* TcScBa2O6 (space group #12): r2SCAN largest on-site spin moment (sphere-integrated) 1.36 μB
* TiVMnCo (space group F-43m): r2SCAN formation enthalpy -0.18 eV atom⁻¹
* C6H11NO3S (space group #5): HSE06 computed smallest direct gap 5.64 eV, computed E_g (with SOC) 5.62 eV
* Sn3La5O (space group #140): r2SCAN modulus of elasticity in shear 30.9 GPa, elastic modulus (E) 76.7 GPa, Poisson coefficient 0.24, theoretical density 6.38 g/cm³, B 49.1 GPa, universal elastic anisotropy index 0.32
* La3Ga5GeO14 (space group P321): r2SCAN average Bader volume of La 18.9 Å³, average Bader volume of Ga 8.4 Å³, average Bader volume of Ge 6.3 Å³, average Bader volume of O 13.8 Å³
* U2LaLi3Se6 (space group #12): r2SCAN U-site μ_spin magnitude (incl. SOC) 2.50 μB, total spin moment (SOC included) 5.78 μB per formula unit
* AuMn2S4 (space group #227): HSE06 computed energy band gap 0.00 eV
* SnCuSc (space group #216): r2SCAN volume per atom 19.8 Å3/atom
* VB3 (space group #166): r2SCAN average Bader volume of V 8.3 Å³, average Bader volume of B 7.6 Å³
* Rh3La6Te (space group #11): r2SCAN mean net atomic charge of La from Bader analysis 1.21 e, mean net atomic charge of Rh from Bader analysis -1.95 e, mean net atomic charge of Te from Bader analysis -1.41 e
* C16H12Cl2O3 (space group #9): r²SCAN+rVV10 electron effective mass m_e* along the c direction 4.1 m_0, electron effective mass along b 25 m_0
* Zn2HgCs2Se4 (space group #12): r²SCAN with spin–orbit coupling hole-band spin splitting 0.00 meV, valence-band spin-splitting coefficient α 0.00 eV Å, spin splitting of the conduction band 0.00 meV, conduction-band spin-splitting coefficient α 0.00 eV Å